DFT results

formula, symmetry, system, experiment, functional, remark, result
CoVO4, #12, "(100) surface plane, t_film = 16.6 Å", -, HSE, -, surface energy σ 0.90 J/m²
CoNi4Cu3, #10, "neutral interstitial N, calculated in a cell of 32 atoms", -, HSE, "doubtful: the cells may be in different spin or electronic states, so their differences needn't come from the stated change", degree of spin polarisation around EF 2.11 %; total spin moment per cell 18.85 Bohr magnetons
MnBiS2Cl, #62, "(010) surface plane, t_film = 5.7 Å", -, DFT-LDA, not the ground state, ionization potential (IP) 4.65 eV
rock-salt ScS, -, "substitutional Ta on the Sc site, substituted fraction x = 1/16", -, r²SCAN, -, unit cell dimension a 5.193 angstrom; mean dopant–neighbour distance over the 6 closest atoms 2.573 angstrom; relative change in mean atomic volume -0.925 %
SrYO, #12, -, -, r2SCAN+D3(BJ)-ATM, -, electronic DOS in a window of about ±0.4 eV centered on the Fermi energy 0.669 states/eV per atom
Cd3ZnTeSe3, Cm, -, -, optB88-vdW, -, directional harmonic mean hole mass ⟨1/mh*⟩⁻¹ 0.155 m_e
VWAsP, #31, "(010) surface plane, t_film = 11.4 Å", -, HSE, doubtful: it includes the strain energy of another functional's geometry, surface energy σ 2.20 J/m²
HfCrSi, #62, "substitutional vanadium on the Hf site, substituted fraction x = 1/8", -, r²SCAN, -, electronic DOS in a window of about ±0.4 eV centered on the Fermi energy 0.625 states/eV per atom
Hf2TiNbSi8, #21, "substitutional Ta on the Hf site, substituted fraction x = 1/8", -, r2SCAN+SOC, doubtful: it includes the strain energy of another functional's geometry, substitution energy E_sub 0.06 eV
ordered GaAs0.875Sb0.125, #6, "neutral As monovacancy (site 4 of 7), 32-atom supercell, referenced to the pure elements", -, HSE, doubtful: it includes the strain energy of another functional's geometry, energy of formation 3.55 eV
BaIrNiSi2, #119, "substitutional Ag on the Ir site, substituted fraction x = 1/5", -, r²SCAN, -, substitution energy E_sub 2.36 eV
CdS, #160, "(11-20) surface plane, t_film = 4.1 Å", CdS (P63mc): ionisation energy 7.21 eV, HSE, -, ionization potential (IP) 6.72 eV